Calculations on P-4m2 CdZnTe2(112) [zincblende (110)] on I-42d CuAlTe2(110) with r2SCAN+rVV10 (remark: not checked against measurements) yield a hole barrier from the film into the substrate of -0.38 eV and an electron barrier from the substrate into the film of -0.83 eV. Calculations on tetragonal BaSe3(100)/hexagonal CaIn2P2(0001) with r2SCAN+rVV10 with HSE06 band edges yield a hole barrier from the film into the substrate of -1.72 eV and an electron barrier from the substrate into the film of -1.00 eV. Calculations on tetragonal AgIn5Se8(001)/orthorhombic PbZrO3(001) with r2SCAN+rVV10 with HSE06 band edges yield a hole barrier from the film into the substrate of -0.52 eV and an electron barrier from the substrate into the film of -2.87 eV. Calculations on rhombohedral NaTmS2(10-14)/cubic Rb2Te(110) with r2SCAN+rVV10 with HSE06 band edges (remark: 4f levels left out) yield a hole barrier from the film into the substrate of -0.95 eV and an electron barrier from the substrate into the film of -0.30 eV.